We ran HSE06 hybrid DFT on a defect pair of Mg on the Ti site and interstitial H (Mg(Ti)–H(i)) in rutile titanium dioxide (remark: sensitive to the host's soft mode; the host may rearrange around Mg_Ti–H_i(+2)) and found that its binding energy of the complex for Mg(Ti)× + H(i)• + h⁺ ⇌ (Mg(Ti)-H(i))•• (positive means attraction) is 0.41 eV.
When Pm on the Zn site (Pm(Zn)) in alpha-zinc pyrovanadate is calculated with r²SCAN with HSE06 band edges (remark: further charges may be stable), the ZPL energy for hole capture by the 0 charge state is 2.99 eV, the lattice relaxation energy for hole capture by the 0 charge state is 0.81 eV, the mean phonon energy ħω for hole capture at q = 0 is 82 meV, the lower limit of the Huang-Rhys parameter for hole capture at q = 0 is 9.9, the ΔEb (classical, nonradiative hole capture, q = 0) is 1.47 eV and the emission maximum assuming radiative hole capture by a center of charge 0 is 2.18 eV.
We ran r²SCAN with HSE06 band edges on Na on Zn's site in NaZnP [P4/nmm] (in the growth that favours it most) and found that its formation energy with the Fermi level at midgap is 0.18 eV.
We ran r²SCAN with HSE06 band edges on P on the C site (P(C)) in Cs2PtC2 [P-3m1, #164] and found that its (1+/0) thermodynamic transition level above the valence band edge is 1.09 eV, its (1+/0) thermodynamic transition level below the conduction band edge is 0.84 eV, its (0/1-) thermodynamic transition level above the valence band edge is 1.75 eV and its (0/1-) thermodynamic transition level below the conduction band edge is 0.18 eV.
When the (021) face of KVP2S7 [C2, #5] (outermost layer S, subsurface S and V, from the bulk band edges) is calculated with r2SCAN meta-GGA, the electron affinity (EA) is 5.0 eV.
When Mg on the Y site (Mg(Y)) in YSc2N3 [P-3m1, #164] is calculated with HSE06 hybrid DFT, the (0/1-) thermodynamic transition level above the valence band edge is 0.00 eV and the (0/1-) thermodynamic transition level below the conduction band edge is 0.91 eV.
We ran r2SCAN meta-GGA on a neutral As vacancy (Vac(As)) in Sc2VO4(AsO4) [I-4m2, #119] (As-rich) and found that its formation enthalpy is 8.8 eV.
We ran r2SCAN meta-GGA on CaRhO3 [Cmcm, #63] and found that its magnetic moment is 0.2 μB/atom.